LDA gives Zn and Ti co-doped wurtzite AlN (8.33% and 8.33% of cation sites, respectively) ((0001) epitaxial film, 0% biaxial strain, alloy modeled by one Al40Zn4Ti4N48 SQS) (remark: the same calculation in r2SCAN+rVV10 missed its lab check) an electronic dielectric constant in the basal plane of 5.04 and an ε∞ parallel to c of 5.51. r2SCAN predicts that delta-Ni2Si (remark: not checked against measurements) has an a-axis ρ₀λ figure of merit in the constant-mean-free-path approximation of 10.6 ×10⁻¹⁶ Ω m², a ρ₀λ product along b (constant mean free path approximation) of 11.5 ×10⁻¹⁶ Ω m², a (ρ₀λ)_c, constant mean free path of 12.4 ×10⁻¹⁶ Ω m² and an orientation-averaged ρ₀λ figure of merit in the constant-mean-free-path approximation of 11.5 ×10⁻¹⁶ Ω m². collision theory for hard spheres 5 Å across predicts that the gas-phase reaction Si(CH3)2(N(CH3)2)2 + Si(O)(OSiH3)2 → Si(CH3)2(N(CH3)2)(OSi(OSiH3)2(N(CH3)2)) (second reactant: a molecular model of a silanone, which is an Si=O; surface modeled: silica) (remark: not checked against measurements; no saddle was found, and the real rate may be far lower) has an upper-bound log₁₀[k∞(100 °C)/(cm³ molec⁻¹ s⁻¹)] of -9.6, an upper-bound log₁₀[k∞(200 °C)/(cm³ molec⁻¹ s⁻¹)] of -9.5, an upper-bound log₁₀[k∞(300 °C)/(cm³ molec⁻¹ s⁻¹)] of -9.5 and an upper-bound log₁₀[k∞(400 °C)/(cm³ molec⁻¹ s⁻¹)] of -9.5. r2SCAN+rVV10 predicts that a 6-atom Cu cluster on β-Si3N4(0001) with 6.0 Si-H and 6.0 NH per nm² (remark: this method missed its lab check; reactions weren't searched for, so a lower one may exist) has an energy of the surface-bond-breaking configuration relative to the lowest-energy intact configuration of -0.44 eV. B2GP-PLYP-D3(BJ)//ωB97X-D3(BJ) gives the polar dissociation of an isolated WSCl2 molecule to WCl2⁺ and S⁻ by electron impact (remark: not checked against measurements; a ground state's spin is unsure) a 0 K thermochemical threshold energy of 11.68 eV. HSE06 gives near-interface Sn_Ga with added F in a-SiO2/a-InGaZnO4 (model 2) (depth in a-InGaZnO4 = 6.3 Å, relative to interface 1) (remark: one site in one model; includes a wider rearrangement of the stack; not checked against measurements) an Eb(F) at EF = EV of a-InGaZnO4 (vs. free F atom, Eb > 0 means bound) of 1.45 eV, a F binding energy with EF at midgap of a-InGaZnO4 (free-atom reference, positive = bound) of 2.76 eV and a dissociation energy for release of a free F atom, EF = E_CBM of a-InGaZnO4 of 4.07 eV. LAK + Boltzmann transport with a constant mean free path gives Cu3Au-type ScPt3 (DFT-r2SCAN optimised crystal structure) (remark: not checked against measurements) an orbital MR (B ⊥ I, Bλ = 100 T nm, three-axis average) of 0.91 %, an orbital MR (B ⊥ I, Bλ = 1000 T nm, three-axis average) of 27 %, a longitudinal orbital magnetoresistance Δρ/ρ at Bℓ = 100 T nm, averaged over three axes of 0.59 % and a longitudinal orbital magnetoresistance Δρ/ρ at Bℓ = 1000 T nm, averaged over three axes of 22 %. r2SCAN on r2SCAN+rVV10 geometries gives Y in place of Hf paired with a vacancy of O at the 180° domain wall on (010) in polar orthorhombic (Pca21) Hf0.5Zr0.5O2 (with the tetragonal pattern reversed and the polar layers in register, which is locally Pbca, cations ordered in planes that alternate along c, charge +1, defect at (0, 0, 0) and (-0.25, -0.25, -0.25) of the non-polar parent's cell, 3-fold O site, one defect per 53 Å² of wall, wall moving with oxygen crossing the cation plane) (remark: not checked against measurements; a lower path may be missing; a well on the path isn't counted; uncorrected for its images' field, which can attract the wall) a maximum cumulative energy rise as the domain wall passes the defect, easier direction of 0.887 eV and a largest overall uphill energy for the domain wall to get past the defect, harder of the two directions of 1.584 eV. r2SCAN+rVV10 predicts that a lone Cu adatom at a B-type step edge on the Cu(111) surface (remark: this method missed its lab check on barriers) has an upper-terrace diffusion barrier (hopping) of 0.055 eV, a hopping activation energy along the base of the step of 0.347 eV, a step-descent barrier by hopping, from the upper step edge of 0.550 eV, an Ehrlich-Schwoebel (ES) barrier, hopping mechanism, as descent saddle minus terrace saddle of 0.499 eV, an activation energy for step descent via the exchange mechanism, starting at the upper edge of 0.215 eV and a Schwoebel barrier for exchange at the step edge (descent saddle less terrace saddle) of 0.165 eV. PBE0-D3(BJ) on r2SCAN+rVV10 geometries predicts that the reaction Si-O + H2O → Si-OH + H-O of one molecule with one Si-O bond in non-crystalline Si4O5N2 (scission of one 1.65 Å bond chosen for its low-lying transition state, with 2 O and 2 N around the attacked silicon and 2 Si subtending 91° at the leaving oxygen) (remark: barely checked against measurements; a learned potential made the glass; probably about 0.2 eV too low, to judge by coupled cluster on molecules; the highest of 2 saddles) has a ΔE‡ (relative to the separated gas molecule and glass) of -0.01 eV and an ETS − E(lowest state of the molecule beside the bond) of 0.27 eV. r2SCAN predicts that Ga on In's site next to interstitial O in bixbyite In2O3 [Ia-3] (charge 0, on the In site with 6 O at 2.13 to 2.23 Å) has a QTAIM charge of a single In atom 4.0 Å away from the defect centre of 1.93 e, a QTAIM charge of a single In atom 4.1 Å away from the defect centre of 1.93 e and a QTAIM charge of a single O atom 5.3 Å away from the defect centre of -1.29 e. DD-r2SCAN + one-dimensional multiphonon theory with HSE06 coupling predicts that interstitial Si (Si(i)) in 4H-SiC (net magnetization 1 μB (q = -1), 0 μB (q = -2)) (remark: one charge is never the lowest (negative U); the carrier changes its orbital on the way; such values missed their lab check badly, and real capture can be far faster) has an electron capture cross section by direct multiphonon emission at room temperature for the defect in charge state -1 of 8.2e-17 cm².